the reaction SiF3CH3* → SiF2CH3* + F* on Si/Ti-terminated Ti5Si3(0001) by r2SCAN+rVV10//rev-vdW-DF2 (remark: the same calculation in rev-vdW-DF2 missed its lab check; run without spin, with rev-vdW-DF2's change with spin added; the program warned about an electronic state) → forward barrier E_a,fwd, referenced to the adsorbed reactant 0.07 eV, transition-state level on the energy profile, with the gas-phase reactant as zero -1.45 eV
the reaction Ni(CH2CHCH2)2* → Ni(CH2CHCH2)* + CH2CHCH2* on Si-terminated NiSi2(111) precovered with 15.6 Ni per nm², 1.15 nm² cell by RPBE//rev-vdW-DF2 (remark: an adsorbed state may be short-lived; an earlier saddle may be higher; the top lies below the separated reactants or products) → forward barrier E_a,fwd, referenced to the adsorbed reactant -0.14 eV
the reaction Hf(MeCp)2(NH)* → Hf(MeCp)2N* + H* on Hf/N-terminated HfN(100) by optB88-vdW//rev-vdW-DF2 (remark: the same calculation in rev-vdW-DF2 missed its lab check; an adsorbate's ring lies on the surface, and has nearly left its metal) → forward barrier E_a,fwd, referenced to the adsorbed reactant 1.76 eV
reaction Ti(CH3)(NH3)Cp2* → Ti(NH3)Cp2* + CH3* on N/Ti-terminated TiN(100) by RPBE//rev-vdW-DF2 (remark: only an estimate, as no saddle converged; the top lies below the separated reactants or products) → forward barrier E_a,fwd, referenced to the adsorbed reactant 0.55 eV
the reaction SiH2Cl2* → SiH2Cl* + Cl* on Ni/Si-terminated NiSi(111) precovered with 1.9 Me-amd per nm², 1.54 nm² cell, Me-amd: N,N'-dimethylacetamidinate by RPBE//rev-vdW-DF2 (remark: an adsorbed state may be short-lived; the search may have missed a lower arrangement of the layer; getting through the layer probably has a higher barrier; an earlier saddle may be higher) → forward barrier E_a,fwd, referenced to the adsorbed reactant 0.47 eV
reaction (CH3)2NNH2* → N(CH3)2* + NH2* on Ru(0001) precovered with 1.3 dmbd per nm², 1.59 nm² cell, dmbd: 2,3-dimethylbutadiene by rev-vdW-DF2 (remark: this method missed its lab check on clean surfaces' barriers) → forward barrier E_a,fwd, referenced to the adsorbed reactant 0.32 eV
reaction SiH4* → SiH3* + H* on Si-terminated tetragonal MoSi2(112) precovered with 3.6 (Cp) per nm², 1.65 nm² surface supercell by r2SCAN+rVV10//rev-vdW-DF2 (remark: the same calculation in rev-vdW-DF2 missed its lab check on clean surfaces' barriers; the barrier may be too high, as the path starts above the reactants' lowest state; the layer rearranges into a higher form than its reference, and a lower one may exist; the search may have missed a lower arrangement of the layer) → forward barrier E_a,fwd, referenced to the adsorbed reactant 1.06 eV, transition-state level on the energy profile, with the gas-phase reactant as zero 0.83 eV
the reaction Ti(CH3)Cl3* → Ti(CH2)Cl3* + H* on Si/Ti-terminated C54-TiSi2(131) (axes a < b < c) by optB88-vdW//rev-vdW-DF2 (remark: the same calculation in rev-vdW-DF2 missed its lab check; a lower path, on which other bonds change too, may exist; it probably has a faster way to split) → forward barrier E_a,fwd, referenced to the adsorbed reactant 1.35 eV, transition-state level on the energy profile, with the gas-phase reactant as zero -1.79 eV
loss of one H atom from adsorbed HCOOH to the Rh(111) surface, leaving HCOO* and H*, at a fluorine precoverage of 9.9 atoms per nm², 1.01 nm² surface supercell by optB88-vdW//rev-vdW-DF2 (remark: the same calculation in rev-vdW-DF2 missed its lab check on clean surfaces' barriers; the barrier may be too high, as the path starts above the reactants' lowest state) → forward barrier E_a,fwd, referenced to the adsorbed reactant 1.59 eV, activation barrier for the back reaction starting from separately adsorbed products 1.05 eV
surface reaction HCHO_ads → HCO_ads + H_ads on Mo(110) with 2.7 × 10¹⁴ cm⁻² of preadsorbed CH2CHCH2, 1.12 nm² surface supercell by RPBE//rev-vdW-DF2 → forward barrier E_a,fwd, referenced to the adsorbed reactant 0.47 eV, activation barrier for the back reaction starting from separately adsorbed products 1.06 eV, ΔΔE_TS (covered − clean, each vs. gas phase) 0.33 eV
the reaction Al(Me-amd)I* → AlI* + Me-amd* on Al/Cu-terminated θ-CuAl2(101), Me-amd: N,N'-dimethylacetamidinate by r2SCAN+rVV10//rev-vdW-DF2 (remark: the same calculation in rev-vdW-DF2 missed its lab check) → forward barrier E_a,fwd, referenced to the adsorbed reactant 0.88 eV
CH2CHCH2(ads) → CH2CHCH(ads) + H(ads) on the Pt(111) surface by r2SCAN+rVV10//rev-vdW-DF2 (remark: the same calculation in rev-vdW-DF2 missed its lab check) → forward barrier E_a,fwd, referenced to the adsorbed reactant 0.75 eV
cyclo[C(CH2CH2)CHCHCHCH]* + * → cyclo[C(CH2CH)CHCHCHCH]* + H* over Ir(100) by r2SCAN+rVV10//rev-vdW-DF2 (remark: the same calculation in rev-vdW-DF2 missed its lab check) → forward barrier E_a,fwd, referenced to the adsorbed reactant 0.08 eV
dissociation of adsorbed AlCl2F into AlClF* and Cl* on Al-terminated Ni2Al3(10-11) by optB88-vdW//rev-vdW-DF2 (remark: the same calculation in rev-vdW-DF2 missed its lab check) → forward barrier E_a,fwd, referenced to the adsorbed reactant 0.49 eV, transition-state level on the energy profile, with the gas-phase reactant as zero -2.18 eV
H transfer to the surface (SiH3N(CH3)2* → SiH2N(CH3)2* + H*) on the Si-terminated Mo3Si(110) slab with a preadsorbed F layer of 14.8 atoms nm⁻², 1.35 nm² surface supercell by rev-vdW-DF2 (remark: this method missed its lab check on clean surfaces' barriers; the surface itself rearranges; the layer rearranges into a lower form than its reference; an adsorbed state may be short-lived; it may split as it lands; counts from the reactant's rearranged layer; the top may be too high, as its layer is in a higher form than the reactant's; may include a further rebuilding of the surface; the saddle is mainly another motion than the bond's breaking) → forward barrier E_a,fwd, referenced to the adsorbed reactant 0.83 eV
the reaction Ta(CH3O)4(NH)* → Ta(CH3O)4N* + H* on N-terminated ε-TaN(10-11) by r2SCAN+rVV10//rev-vdW-DF2 (remark: the same calculation in rev-vdW-DF2 missed its lab check) → forward barrier E_a,fwd, referenced to the adsorbed reactant 0.95 eV
elementary step Al(C2H5)3F* → Al(C2H5)3* + F* on D0₂₃-type ZrAl3(110) with Al termination by rev-vdW-DF2 (remark: this method missed its lab check; further bonds break past the saddle) → forward barrier E_a,fwd, referenced to the adsorbed reactant 0.88 eV
reaction Pt(CH3)3(Cp)* → Pt(CH3)3* + (Cp)* on Si-terminated PtSi(011) (axes b < a < c) precovered with 15.8 Si per nm², 1.58 nm² surface supercell by r2SCAN+rVV10//rev-vdW-DF2 (remark: the same calculation in rev-vdW-DF2 missed its lab check on clean surfaces' barriers; the search may have missed a lower arrangement of the layer; DFT didn't follow the whole path) → forward barrier E_a,fwd, referenced to the adsorbed reactant 0.50 eV, transition-state level on the energy profile, with the gas-phase reactant as zero -0.17 eV
reaction Ru(chd)(CO)3* → Ru(chd)(CO)2* + CO* on Al-terminated RuAl(100) precovered with 1.9 CH3CH(CH2)CH3 per nm², 1.61 nm² cell, chd: 1,3-cyclohexadiene by RPBE//rev-vdW-DF2 (remark: DFT didn't follow the whole path; the reactant is unbound in this method, so this means little) → forward barrier E_a,fwd, referenced to the adsorbed reactant 0.73 eV
reaction SiH3N(CH3)2* → SiH2N(CH3)2* + H* on Si-terminated IrSi(011) (axes b < a < c) precovered with 3.8 N(CH3)2 per nm², 1.57 nm² surface supercell by rev-vdW-DF2 (remark: this method missed its lab check on clean surfaces' barriers; the layer rearranges into a higher form than its reference, and a lower one may exist; it may split as it lands) → forward barrier E_a,fwd, referenced to the adsorbed reactant 0.29 eV
elementary step COOH* + * → CO* + OH* on Al-terminated NiAl(100) by rev-vdW-DF2 (remark: this method missed its lab check) → forward barrier E_a,fwd, referenced to the adsorbed reactant 0.64 eV
splitting of surface-bound CH2 into surface-bound CH and H on the Al/Rh-terminated (110) face of RhAl already carrying 5.9 Al(CH3) adsorbates per square nanometer, 1.01 nm² surface supercell by RPBE//rev-vdW-DF2 (remark: the surface itself rearranges; only an estimate, as no saddle converged) → forward barrier E_a,fwd, referenced to the adsorbed reactant 1.54 eV, ΔΔE_TS (covered − clean, each vs. gas phase) 1.65 eV
dissociation of adsorbed SiBrI3 into SiBrI2* and I* on Si-terminated Mo5Si3(110) by RPBE//rev-vdW-DF2 (remark: the barrier may be too low, as DFT didn't follow the whole path) → forward barrier E_a,fwd, referenced to the adsorbed reactant 0.35 eV, transition-state level on the energy profile, with the gas-phase reactant as zero -0.33 eV
reaction ScCp2Cl* → ScCpCl* + (Cp)* on Al/Sc-terminated Al3Sc(111) precovered with 10.3 Sc per nm², 2.03 nm² surface supercell by RPBE//rev-vdW-DF2 (remark: the program warned about an electronic state; an adsorbed state may be short-lived; it may split as it lands; DFT didn't follow the whole path) → forward barrier E_a,fwd, referenced to the adsorbed reactant 0.66 eV